Calculated properties

formula & symmetry & functional & result & experiment \\
\hline
La3AlC3 & Pnma & r²SCAN & ρ_calc 6.13 g/cm^3; decomposition energy ΔEd (compound minus competing phases) 187 meV atom⁻¹; energy of cohesion 5.65 eV atom⁻¹; Fermi-level density of states 0.07 per eV per atom & - \\
B19 WIr & Pmma & r²SCAN & ρ_calc 20.99 g/cm^3; decomposition energy ΔEd (compound minus competing phases) -26 meV atom⁻¹; energy of cohesion 7.85 eV atom⁻¹; Fermi-level density of states 0.59 per eV per atom & - \\
Re7Ni9 & I4/mmm & r²SCAN & ρ_calc 15.43 g/cm^3; decomposition energy ΔEd (compound minus competing phases) 167 meV atom⁻¹; energy of cohesion 5.82 eV atom⁻¹; Fermi-level density of states 0.96 per eV per atom & - \\
Ca2InGe2 & P4/mbm & r²SCAN & ρ_calc 4.72 g/cm^3; decomposition energy ΔEd (compound minus competing phases) 27 meV atom⁻¹; energy of cohesion 3.49 eV atom⁻¹; Fermi-level density of states 0.39 per eV per atom & - \\
YCo12B6 & R-3m & r²SCAN & ρ_calc 7.71 g/cm^3; decomposition energy ΔEd (compound minus competing phases) 24 meV atom⁻¹; energy of cohesion 5.40 eV atom⁻¹; Fermi-level density of states 0.58 per eV per atom & - \\
wurtzite ZnTe & P63mc & r2SCAN+rVV10 & ρ_calc 5.68 g/cm^3; decomposition energy ΔEd (compound minus competing phases) 6 meV atom⁻¹; energy of cohesion 2.60 eV atom⁻¹ & ZnTe (F-43m): density 5.7 g/cm³ (300 K); ZnTe (ZnS type, F-43m): cohesive energy 109 kcal/mol (atomization enthalpy at 298 K, thermochemical cycle) \\
SrAgGe2 & Cmcm & r²SCAN & ρ_calc 6.15 g/cm^3; decomposition energy ΔEd (compound minus competing phases) 70 meV atom⁻¹; energy of cohesion 3.49 eV atom⁻¹; Fermi-level density of states 0.26 per eV per atom & - \\
CaYIn & P63/mmc & r²SCAN & ρ_calc 4.63 g/cm^3; decomposition energy ΔEd (compound minus competing phases) -9 meV atom⁻¹; energy of cohesion 3.38 eV atom⁻¹; Fermi-level density of states 0.15 per eV per atom & - \\
SmMn6Sn6 & P6/mmm & r²SCAN & ρ_calc 7.63 g/cm^3; decomposition energy ΔEd (compound minus competing phases) 7 meV atom⁻¹; Fermi-level density of states 0.55 per eV per atom & - \\
LiYS2 & R-3m & r²SCAN & ρ_calc 3.25 g/cm^3; decomposition energy ΔEd (compound minus competing phases) -46 meV atom⁻¹; energy of cohesion 5.02 eV atom⁻¹ & - \\
Ba3Fe2TiO8 & Ama2 & r2SCAN+U & ρ_calc 5.78 g/cm^3; decomposition energy ΔEd (compound minus competing phases) 29 meV atom⁻¹ & - \\
Cu2MgGeTe3S & Cm & r2SCAN+rVV10 & ρ_calc 5.20 g/cm^3; decomposition energy ΔEd (compound minus competing phases) 118 meV atom⁻¹; energy of cohesion 3.47 eV atom⁻¹ & - \\
NaInSe2 & Fd-3m & r2SCAN+rVV10 & ρ_calc 5.25 g/cm^3; decomposition energy ΔEd (compound minus competing phases) 10 meV atom⁻¹; energy of cohesion 3.30 eV atom⁻¹ & - \\
Ag2Ga2TeSe3 & C2 & r2SCAN+rVV10 & ρ_calc 5.79 g/cm^3; decomposition energy ΔEd (compound minus competing phases) 12 meV atom⁻¹; energy of cohesion 3.33 eV atom⁻¹ & - \\
Ag3SnTe3 & R-3 & r2SCAN+rVV10 & ρ_calc 7.27 g/cm^3; decomposition energy ΔEd (compound minus competing phases) 45 meV atom⁻¹; energy of cohesion 3.04 eV atom⁻¹; Fermi-level density of states 0.25 per eV per atom & - \\
ScAsTe & P4/nmm & r2SCAN+rVV10 & ρ_calc 6.22 g/cm^3; decomposition energy ΔEd (compound minus competing phases) 40 meV atom⁻¹; energy of cohesion 4.38 eV atom⁻¹; Fermi-level density of states 0.31 per eV per atom & - \\